* bulk body-centred tetragonal (P42/mnm) GaN: r²SCAN+rVV10 (remark: not checked against measurements) volume per cation 23.84 Å³, total energy minus that of bulk wurtzite (B4, P63mc) 125.9 meV per cation